Computed values

Calculations on a substitutional Au impurity at the Pb site (site 2 of 2) in SnPb3Te4 in P4/mmm (1 of 12 replaced) with PBEsol yield a calculated E_gap (HOMO-LUMO) of 0.000 eV.

Calculations on neutral antisite S on the Se sublattice in ZrSSe in P3m1 (27-atom host supercell, chemical potentials taken from the elemental phases) with LAK (remark: doubtful: it includes the strain energy of another functional's geometry) yield a ΔEf of -0.57 eV.

With PBEsol, we obtain for the (010) surface plane of Nb6AsP5 in Imm2 (15.0 Å thick film) a mean nearest-neighbor separation of 2.484 Å, a separation of the film's two opposite outermost atomic planes of 13.31 Å and a minimum interatomic distance of 2.365 Å.

With PBE, we obtain for rhombohedral Sb in R-3m (remark: doubtful) an electronic DOS in a window of about ±0.2 eV centered on the Fermi energy of 0.065 states/eV per atom.

With PBEsol, we obtain for In3PSb2 in P3m1 a frequency of the lowest Γ-point optical mode (negative values denote imaginary frequencies) of 31.34 cm^-1.

Calculations on rhombohedral Bi in R-3m with PBE (remark: doubtful) yield an electronic DOS in a window of about ±0.2 eV centered on the Fermi energy of 0.081 states/eV per atom.

Calculations on the (010) surface plane of Pt2GeSi in Pmn21 (11.6 Å thick film) with PBE yield an E_surf of 1.13 J/m^2.

Calculations on a substitutional As impurity at the P site (site 1 of 5) in AlIn4P5 in Cm (1 of 15 replaced) with PBE yield a cell length a of 7.191 Å, a b of 4.152 Å, a lattice parameter c of 17.13 Å, a doped-site bond distance d_avg, averaged over the 4 nearest neighbours of 2.626 Å and an atomic volume change ΔΩ/Ω0 of 0.740 %.

With LDA, we obtain for the (110) surface plane of SnSSe in I41md (10.6 Å thick film) an electron affinity χ of 5.50 eV.

Calculations on the (110) surface plane of Pb2SeS in P4/mmm (9.2 Å thick film) with PBE0@PBE yield an electron affinity χ of 3.20 eV.

Calculations on a film with its surfaces parallel to the (110) planes of Ga2IrLi (approx. thickness 8 Å, Ag instead of the outermost Li) with PBEsol yield a work function of 4.67 eV.

Calculations on the (11-20) surface plane of SnGe3 in R3m (4.2 Å thick hydrogen-passivated film) with r²SCAN yield an electron affinity χ of 3.11 eV.